According to harmonic transition-state theory on RPBE//rev-vdW-DF2, H atom transfer from adsorbed SiHF3 to the Si-terminated Mo5Si3(110) surface, leaving SiF3* (remark: the saddle is mainly another motion than the bond's breaking; the reactant is unbound in this method, so this means little) has a log10(k1/s⁻¹), forward step, T = 200 °C of 8.7, a log10(k1/s⁻¹), forward step, T = 300 °C of 9.2 and a log10(k1/s⁻¹), forward step, T = 400 °C of 9.6.

At the HSE06 on r2SCAN geometries level, an In atom (bonded to 5 O at 2.05 to 2.26 Å) in a-In–Ga–Zn–O with cation ratio In:Ga:Zn = 1:2:1 (melt-quench model no. 2, without defects) (remark: such values missed their lab check, which had only other elements; a learned potential made the glass) shows a quadrupole coupling constant C_Q of ¹¹⁵In of -282 MHz.

According to r2SCAN, C on O's site in rutile SnO2 (space group P42/mnm) (remark: this charge state isn't settled) has a QTAIM charge of the C atom with the defect in the +6 charge state of 2.31 e, a QTAIM charge of the C atom with the defect in the +4 charge state of 2.30 e and a QTAIM charge of the C atom with the defect in the -1 charge state of -1.24 e.

At the ωB97M-V//ωB97X-D3(BJ) level, gaseous ScCl2(PH3) (name: dichloro(phosphine)scandium) (remark: not checked against measurements; a ground state's spin is unsure) shows an adiabatic electron affinity EA_ad of 0.66 eV.

At the transition-state theory on HSE06-D3(BJ)//r2SCAN+rVV10 level, the reaction O-[C3H9Si]* + Ru(dmpd)2 → O-Ru(dmpd)* + [C3H9Si]dmpd (Ru(dmpd)2 = bis(2,4-dimethylpentadienyl)ruthenium) at a full inhibitor layer of (dimethylamino)trimethylsilane (bound by SiMe3(NMe2) + H* → SiC3H9* + C2H7N; 2.8 per nm²) on amorphous SiO2 with 4.1 OH per nm² (1.45 nm² cell, gas at 10 Pa) (remark: not checked against measurements; from a constrained structure, not a true saddle; one patch of a glass that a learned potential made; the final products' energy is unknown; the slab has a lower form; with estimated vibrations) shows a lg(r_net / s⁻¹) per site, competing pathways excluded, T = 150 °C of -53.1, a lg(r_net / s⁻¹) per site, competing pathways excluded, T = 250 °C of -43.3 and a lg(r_net / s⁻¹) per site, competing pathways excluded, T = 350 °C of -36.6.

According to ωB97X-D3(BJ), the gas-phase abstraction TS for Al(CH3)2Cl + Cl → Al(CH2)(CH3)Cl + HCl (S = 1/2 pathway) has an imaginary frequency ν‡ (absolute value) of 278 cm-1, a bond length d_Al–Cl of the additional bond between the two reacting species of 2.56 Å, a Mayer bond order of the extra aluminum–chlorine bond connecting the two reactant fragments of 0.39, a net charge of the first reactant fragment from Hirshfeld population analysis of 0.03 e and a total spin population on the atoms of the first reactant of 0.86.

At the ωB97M-V//r2SCAN+rVV10 level, the reaction N-H* + SiH2(NEt2)2 → N-SiH2(NEt2)* + HNEt2 (first ligand exchange) on β-phase Si3N4(0001) with surface group densities of 6.0 nm⁻² (NH2) and 6.0 nm⁻² (NH) (in-plane supercell area 1.50 nm²) (remark: not checked against measurements) shows an E_ads of the unreacted molecule (negative = bound) of -0.71 eV, an E(separated products) − E(separated reactants) of -0.49 eV, a reaction energy from separated reactants to separated products, best site found of -0.56 eV, a reaction energy ΔE, separated reactants → adsorbed products (before desorption) of -0.85 eV and a product desorption energy of 0.36 eV.

At the optB86b-vdW on r2SCAN geometries level, vacancy-mediated silicon diffusion in zirconium(III) nitride (space group #225) (substitutional on the Zr site, paired with a Zr vacancy, chemical potentials limited by the elemental phases or spontaneous vacancy formation, competing compounds neglected) (remark: the same calculation in r2SCAN missed its lab check; diffusion in real samples may be far faster) shows a Zr-rich activation energy for diffusion via equilibrium vacancies of 6.45 eV and a N-rich activation energy for diffusion via equilibrium vacancies of 3.63 eV.

According to r2SCAN+rVV10, tetragonal (P42/nmc) HfO2 with Al on 6.25% of the cation sites and compensating vacancies on 1.56% of the O sites (clamped to the polar phase's (001) plane at -3% biaxial strain, in its own lowest orientation, one quasi-random Hf30Al2O63 cell) (remark: the tetragonal cell is distorted, and is tetragonal only on average) has a cell volume normalized per cation site of 32.14 Å^3 and an average in-plane stress (positive = tensile, negative = compressive) of -10.1 GPa.

According to ωB97M-V without VV10//ωB97X-D3(BJ), gaseous RuHF2 (name: difluorohydridoruthenium) has a total dipole moment of 0.55 D.

At the TASK level, model 2 of the a-SiO2/a-InGaZnO4 interface with a nearby O vacancy and added S (0.5 Å from interface 1 on the amorphous InGaZnO4 side) (remark: one site in one model; the glass itself may hold the carrier; includes a wider rearrangement of the stack; the same calculation in HSE06 missed its lab check) shows a +2/0 CTL referenced to the VBM of amorphous InGaZnO4 of 0.26 eV.

At the ωB97X-D3(BJ) level, the transition state of the gas-phase protolysis TiCpCl3 + CH3OH → Ti(CH3O)CpCl2 + HCl (on the singlet surface) shows an imaginary frequency ν‡ (absolute value) of 289 cm-1 and a net charge of the first reactant fragment from Hirshfeld population analysis of -0.09 e.